PET-MAD-S 1.6+D3(BJ) (machine-learned potential) gives boron subphosphide (B6P) [R-3m, rhombohedral] an atomic volume of 8.6 Å³/atom.
PBE predicts that AgAl5S8 [F-43m, cubic] has an atomic volume of 18.9 Å³/atom.
PBEsol predicts that MgO10Sr4Ti3 [Cm, monoclinic] has a N(E) within ~0.4 eV of EF of 0.238 states/eV per atom.
PET-OMat-S (machine-learned potential) gives H6LaNd [R-3m, rhombohedral] (under biaxial strain of +0.75% in the (0001) plane) a strain energy per atom of 0.746 meV/atom and an average in-plane stress (tensile positive) of 1.498 GPa.
r²SCAN gives O5SnW [Cm, monoclinic] (under biaxial strain of -0.75% in the (001) plane) (remark: doubtful: the cell may not be fully relaxed) a me* of 1.74 m_0.
SevenNet-l3i5 (machine-learned potential) predicts that BaFe2O8P2 [P-1, triclinic] (+1.6% [010] uniaxial strain) has an atomic volume of 13.0 Å³/atom.
TPSS gives HfO6SnSr2 [P4/m, tetragonal] (with the lattice vectors of Sr2HfPbO6) a theoretical lowest direct bandgap of 3.388 eV.
PBEsol predicts that K2NbO6Ta [P4/mmm, tetragonal] (remark: doubtful) has a harmonic mean of the directional hole effective masses of 1.448 m_0.